DFT results

## reaction Co(CO)3(NO)(g) + 2 SiCl4(g) + 5 H2(g) → CoSi2(s) + 3 CO(g) + 1/2 N2(g) + 8 HCl(g) + H2O(g)
ωB97M(2) with measured sublimation enthalpies and rev-vdW-DF2's formation energy of the solid results
remark: the same calculation in ωB97M-V missed its lab check
reaction enthalpy at 298 K: 5.34 eV

## H interstitial in amorphous In-Ga-Zn-O (In:Ga:Zn = 1:2:1), 171-atom model no. 6, EF = E_CBM, chemical potential from ½H2
HSE06 (relaxed in HSE06) results
remark: a learned potential made the glass; the activation energy is too high, to judge by measurements
E_form,min + E_mig (long-range), charge +1: 0.18 eV